Crystal & Case & Functional & Remark & Result \\
\hline
reaction Al(CH3)* → Al* + CH3* on Al-terminated Al3Ta(110) precovered with 17.2 Al per nm² & slab cell with a surface area of 1.4 nm² & harmonic transition-state theory on r²SCAN+rVV10//rev-vdW-DF2 & the same calculation in rev-vdW-DF2 missed its lab check on clean surfaces' barriers; the saddle has no imaginary mode on a rigid slab & log10(k$_f$/s⁻¹) at 200 °C 2.0; log10(k$_f$/s⁻¹) at 300 °C 3.7; log10(k$_f$/s⁻¹) at 400 °C 4.8 \\
Si$_3$H$_8$* → SiH$_3$SiH$_2$* + SiH$_3$* on F-precovered, Si-terminated TaSi$_2$(10$\bar{1}$2) (15.7 F/nm²) & slab cell with a surface area of 1.53 nm² & harmonic transition-state theory on rev-vdW-DF2 & this method missed its lab check on clean surfaces' barriers; the surface itself rearranges; the layer rearranges into a lower form than its reference; an adsorbed state may be short-lived; it may split as it lands; the layer has a lower arrangement that the search missed; counts from the reactant's rearranged layer; the search may have missed a lower arrangement of the layer; may include a further rebuilding of the surface; no saddle, and the path may rise further & log10(k$_f$/s⁻¹) at 200 °C -12.9; log10(k$_f$/s⁻¹) at 300 °C -8.1; log10(k$_f$/s⁻¹) at 400 °C -4.7 \\
the reaction AlH(CH3)* → AlH* + CH3* on Al/Cu-terminated η2-CuAl(001) (axes b < c < a) & - & harmonic transition-state theory on r²SCAN+rVV10//rev-vdW-DF2 & the same calculation in rev-vdW-DF2 missed its lab check on barriers; the barrier may be too low, as DFT didn't follow the whole path & log10(k$_f$/s⁻¹) at 200 °C 2.9; log10(k$_f$/s⁻¹) at 300 °C 4.5; log10(k$_f$/s⁻¹) at 400 °C 5.6; log10 of the site-normalized backward rate constant in s⁻¹ at unit coverages, 300 °C 5.8 \\
cyclo[C(CH(CH$_3$)$_2$)CHCHC(CH$_3$)(O)CHCH]* + O* → cyclo[C(C(CH$_3$)$_2$)CHCHC(CH$_3$)(O)CHCH]* + OH* on Ru(10$\bar{1}$1) & - & harmonic transition-state theory on RPBE//rev-vdW-DF2 & a lower path, on which other bonds change too, may exist; only an estimate, as no saddle converged & log₁₀(k$_1$/s⁻¹), forward step, per site with θ = 1 for each adsorbed reactant, T = 200 °C -4.9; log₁₀(k$_1$/s⁻¹), forward step, per site with θ = 1 for each adsorbed reactant, T = 300 °C -1.8; log₁₀(k$_1$/s⁻¹), forward step, per site with θ = 1 for each adsorbed reactant, T = 400 °C 0.4; log10 of the site-normalized backward rate constant in s⁻¹ at unit coverages, 300 °C 2.6 \\
the reaction SiIOC(CH3)(CHC(CH3)(O))* → acac* + SiI* on Sc/Si-terminated ScSi(010) (axes c < a < b) & acac: acetylacetonate & harmonic transition-state theory on optB88-vdW//rev-vdW-DF2 & the same calculation in rev-vdW-DF2 missed its lab check on barriers; close to its periodic image, so may depend on the cell's size; the path may rise further; the barrier may be far too high, as the path may not begin at the reactant's lowest pose; only an estimate, as no saddle converged; further bonds break past the saddle & log10(k$_f$/s⁻¹) at 200 °C 3.2; log10(k$_f$/s⁻¹) at 300 °C 4.8; log10(k$_f$/s⁻¹) at 400 °C 6.0; log10 of the site-normalized backward rate constant in s⁻¹ at unit coverages, 300 °C -2.3 \\
Al(CH$_3$)$_2$Cl(ads) → Al(CH$_3$)$_2$(ads) + Cl(ads) on Al-terminated RuAl(100) at an Cl precoverage of 5.6 nm⁻² & slab cell with a surface area of 1.07 nm² & harmonic transition-state theory on RPBE//rev-vdW-DF2 & the search may have missed a lower arrangement of the layer; only an estimate, as no saddle converged; may be too fast, as any rise to the separated fragments isn't counted & log10(k$_f$/s⁻¹) at 200 °C 2.2; log10(k$_f$/s⁻¹) at 300 °C 4.1; log10(k$_f$/s⁻¹) at 400 °C 5.5 \\
Mo((CH$_3$)$_3$CN)2Cl$_2$* → Mo((CH$_3$)$_3$CN)Cl$_2$* + (CH$_3$)$_3$CN* over Mo(110) at 24.0 preadsorbed B per nm² & slab cell with a surface area of 1.75 nm² & harmonic transition-state theory on rev-vdW-DF2 & this method missed its lab check on clean surfaces' barriers; an adsorbed state may be short-lived; the barrier may be far too high, as the path may not begin at the reactant's lowest pose; the search may have missed a lower arrangement of the layer; may be too fast, as any rise to the separated fragments isn't counted & log10(k$_f$/s⁻¹) at 200 °C -8.2; log10(k$_f$/s⁻¹) at 300 °C -3.9; log10(k$_f$/s⁻¹) at 400 °C -0.9 \\
the reaction CH3CH* → CH3* + CH* on Mo/Si-terminated tetragonal MoSi2(110) & - & harmonic transition-state theory on rev-vdW-DF2 & this method missed its lab check on barriers & log10(k$_f$/s⁻¹) at 200 °C 3.7; log10(k$_f$/s⁻¹) at 300 °C 5.3; log10(k$_f$/s⁻¹) at 400 °C 6.5; log10 of the site-normalized backward rate constant in s⁻¹ at unit coverages, 300 °C 1.2 \\
bond scission of adsorbed Al(CH$_3$)Cl$_2$ that gives Al(CH$_3$)Cl* and Cl* on rhodium (100) & - & harmonic transition-state theory on RPBE//rev-vdW-DF2 & - & log10(k$_f$/s⁻¹) at 200 °C 11.3; log10(k$_f$/s⁻¹) at 300 °C 11.5; log10(k$_f$/s⁻¹) at 400 °C 11.7; log10 of the site-normalized backward rate constant in s⁻¹ at unit coverages, 300 °C 9.5; log10 of the fraction of gas-phase collisions with the surface that lead to reaction at 300 °C 0.0 \\
HF* → F* + H* on C54-TiSi$_2$(111), Si termination, F precoverage 15.4 nm⁻² & slab cell with a surface area of 1.36 nm² & harmonic transition-state theory on r²SCAN+rVV10//rev-vdW-DF2 & the same calculation in rev-vdW-DF2 missed its lab check on clean surfaces' barriers; the surface itself rearranges; the layer rearranges into a lower form than its reference; the layer has a lower arrangement that the search missed; counts from the reactant's rearranged layer; may include a further rebuilding of the surface & log10(k$_f$/s⁻¹) at 200 °C 8.1; log10(k$_f$/s⁻¹) at 300 °C 8.7; log10(k$_f$/s⁻¹) at 400 °C 9.2 \\
elementary step CH$_3$OH* → CH$_3$O* + H* on PF$_3$-covered Ir(111) with 2.9 preadsorbed PF$_3$ per nm² & slab cell with a surface area of 1.03 nm² & harmonic transition-state theory on optB88-vdW//rev-vdW-DF2 & the same calculation in rev-vdW-DF2 missed its lab check on clean surfaces' barriers & log10(k$_f$/s⁻¹) at 200 °C 5.1; log10(k$_f$/s⁻¹) at 300 °C 6.4; log10(k$_f$/s⁻¹) at 400 °C 7.2; log10 of the site-normalized backward rate constant in s⁻¹ at unit coverages, 300 °C 7.7 \\
PtCl2(CO)2* → PtCl(CO)2* + Cl* on Si-terminated PtSi(011) (b < a < c) with 15.8 Si nm⁻² preadsorbed & lateral cell area: 1.58 nm² & harmonic transition-state theory on r²SCAN+rVV10//rev-vdW-DF2 & the same calculation in rev-vdW-DF2 missed its lab check on clean surfaces' barriers; the surface itself rearranges; an adsorbed state may be short-lived; the barrier may be too high, as the path starts above the reactants' lowest state; the saddle has no imaginary mode on a rigid slab; the search may have missed a lower arrangement of the layer; the saddle is mainly another motion than the bond's breaking; may be too fast, as any rise to the separated fragments isn't counted & log10(k$_f$/s⁻¹) at 200 °C 10.1; log10(k$_f$/s⁻¹) at 300 °C 10.7; log10(k$_f$/s⁻¹) at 400 °C 11.2 \\
CH$_3$CH(CH$_2$)CH$_3$ ligand loss from adsorbed Al(CH$_3$CH(CH$_2$)CH$_3$)3, Al(CH$_3$CH(CH$_2$)CH$_3$)3* → Al(CH$_3$CH(CH$_2$)CH$_3$)2* + CH$_3$CH(CH$_2$)CH$_3$*, on the Al-terminated Ni$_2$Al$_3$(10$\bar{1}$1) surface & - & harmonic transition-state theory on rev-vdW-DF2 & this method missed its lab check on barriers & log10(k$_f$/s⁻¹) at 200 °C 12.5; log10(k$_f$/s⁻¹) at 300 °C 12.5; log10(k$_f$/s⁻¹) at 400 °C 12.5; log10 of the site-normalized backward rate constant in s⁻¹ at unit coverages, 300 °C 4.2; log10 of the fraction of gas-phase collisions with the surface that lead to reaction at 300 °C 0.0 \\
transfer of one hydrogen atom from SiH$_3$CH$_3$* to the surface, leaving SiH$_2$CH$_3$*, on NiSi(111) (Ni/Si-terminated, 2.6 preadsorbed PF$_3$/nm²) & slab cell with a surface area of 1.16 nm² & harmonic transition-state theory on r²SCAN+rVV10//rev-vdW-DF2 & the same calculation in rev-vdW-DF2 missed its lab check on clean surfaces' barriers & log10(k$_f$/s⁻¹) at 200 °C 8.9; log10(k$_f$/s⁻¹) at 300 °C 9.4; log10(k$_f$/s⁻¹) at 400 °C 9.8; log₁₀ of the reaction probability per gas-surface collision at 300 °C, without blocking by the layer -2.7 \\
CH$_3$N(CH$_3$)CHCH(ads) → CH$_3$N(CH$_2$)CHCH(ads) + H(ads) on CoSi$_2$(110) with mixed Co/Si termination & - & harmonic transition-state theory on rev-vdW-DF2 & this method missed its lab check on barriers & log10(k$_f$/s⁻¹) at 200 °C 3.4; log10(k$_f$/s⁻¹) at 300 °C 4.9; log10(k$_f$/s⁻¹) at 400 °C 6.0; log10 of the site-normalized backward rate constant in s⁻¹ at unit coverages, 300 °C 7.2 \\
reaction Hf(HN(CH3)2)(NH2)(Cp)* → Hf(NH2)(Cp)* + HN(CH3)2* on Hf/N-terminated HfN(100) & - & harmonic transition-state theory on RPBE//rev-vdW-DF2 & - & log10(k$_f$/s⁻¹) at 200 °C 13.0; log10(k$_f$/s⁻¹) at 300 °C 13.1; log10(k$_f$/s⁻¹) at 400 °C 13.1; log10 of the site-normalized backward rate constant in s⁻¹ at unit coverages, 300 °C 5.3 \\